Crystal	Space group	Functional	Result
Ca₇Ni₄Si₁₃	P4/m	r²SCAN	ΔHf -0.46 eV/atom
double perovskite Cs₂CuSbBr₆	-	r2SCAN+rVV10	main component Vzz of the EFG tensor at Cs 0.00 ×10²¹ V/m²; main component Vzz of the EFG tensor at Cu 0.00 ×10²¹ V/m²; main component Vzz of the EFG tensor at Sb 0.00 ×10²¹ V/m²; main component Vzz of the EFG tensor at Br 32.1 ×10²¹ V/m²; Br quadrupolar asymmetry parameter ηQ 0.00; magnitude of e²qQ/h at the Br site 240 MHz
UCo₃B₂	P6/mmm	r²SCAN	⟨q_Bader⟩(U) 1.33 e; ⟨q_Bader⟩(Co) -0.15 e; ⟨q_Bader⟩(B) -0.44 e
Ba₄MgAu	P2₁/m	r²SCAN	ΔHf -0.26 eV/atom
Hf2CrNi9	P4/mmm	r²SCAN	volume 12.1 Å³ per atom
Ba₃MgGeN₄	Pnna	r²SCAN	G 32.5 GPa; Young's modulus of elasticity 84.6 GPa; Poisson coefficient 0.30; crystallographic density Dx 5.63 g cm⁻³; hydrostatic bulk modulus 70.1 GPa; universal anisotropy 0.73
CaTh(PO₄)₂	P1̄	r2SCAN shifted to the HSE06 gap	absorption threshold for vertical transitions at α = 1 μm⁻¹ 7.00 eV; calculated optical absorption onset relative to Eg 0.03 eV; absorption threshold for vertical transitions at α = 10 μm⁻¹ 7.30 eV; absorption coefficient at 589 nm from direct transitions 0.00 per μm; theoretical maximum power conversion efficiency of a 0.5 μm thick solar cell from direct absorption 0.0 %
Ba₂Pd₃AgGe₄	P4̄m2	r²SCAN	R at λ = 450 nm 40 %; R at λ = 550 nm 63 %; R at λ = 633 nm 66 %; R at λ = 650 nm 66 %
VC₁₀N₂H₈F₃	I222	r2SCAN+rVV10	number of electrons in occupied 2p states per C atom 2.6; occupied C 2p band center relative to the valence band maximum -6.05 eV; number of electrons in occupied 2p states per F atom 5.6; occupied F 2p band center relative to the valence band maximum -5.11 eV
LiAgPbBr4	Imma	r2SCAN+rVV10	energy above the ground-state hull 46 meV per atom; cohesive energy per atom 3.00 eV/atom; crystallographic density Dx 5.22 g cm⁻³; formation enthalpy with spin-orbit coupling -0.984 eV/atom
C₂₂H₂₆CdCl₂N₆O₁₂	P1̄	r2SCAN + spin-orbit coupling	hole-band spin splitting 0.00 meV; valence-band spin-splitting coefficient α 0.00 eV Å; conduction-band spin splitting 0.00 meV; conduction-band spin-splitting constant α 0.00 eV Å
MnC6H2O4N2·2H2O	P-1	r2SCAN+rVV10	elastic constant C45 -8.3 GPa; elastic constant C46 -3.8 GPa; elastic constant C56 8.1 GPa